First-principles data

Compound  Space group  Case  Theory  Remark  Mean electron mass [electron masses]  experiment
Sc2InN3  P-3m1  +1% strain applied along the [0001] axis  r²SCAN+D3(BJ)  -  0.54  -
cubic indium germanate  -  -  PBE  -  0.17  -
Be3HgO4  I-42m  -  PBE+D3(BJ)  -  0.30  -
alpha-quartz silica  P3221  biaxial ε_∥ = +1%, (0001) plane  PBE+D4  doubtful: the differences between the cells may be largely numerical noise or rounding  0.50  SiO2 (amorphous): electron mass = 0.5 m_e (film, tunnelling effective mass, thermally grown thin oxide, Fowler-Nordheim tunnelling)
Cd2TiSiO6  Fm-3m  -  r²SCAN+D3(BJ)  -  0.25  -
InAlB2N4  Pm  biaxial ε_∥ = +3%, (010) plane  GLLB-SC  -  0.33  -
GaAlO3  R32  -  PBE  -  0.30  -
SnBiSbTe4  -  2D sheet, uniaxial ΔL/L_0 = +3% along the in-plane direction orthogonal to a shortest lattice vector  LAK  -  0.18  -
ordered Sn0.25Si0.75C  Cm  -  PBEsol  -  0.36  -
SnPtS4  P-3m1  biaxial ε_∥ = -1%, (0001) plane  LDA  -  0.38  -
BaCaZrTiO6  F-43m  -  PBE+U  -  0.62  -
Y2GeO5  C2/c  -2.4% biaxial strain in the (100) plane  PBEsol  -  0.46  -
cubic perovskite cesium cadmium bromide  -  at the lattice parameters of CsGeBr3  SCAN  -  0.19  -
Sn2HfZrO6  P4/mmm  -  AM05  doubtful  0.25  -
LuLiH2F2  R3m  -  optB88-vdW  doubtful  4.57  -
lithium niobate (LiNbO3)  C2/m  -0.8% strain applied along the [010] axis  PBEsol  doubtful  1.41  -